Computed values

We ran r2SCAN+rVV10 on a (011)-oriented Sn(SCN)F surface in Pnma (S-terminated, with C beneath, from the bulk band edges) and found that its electron affinity (EA) is 3.03 eV.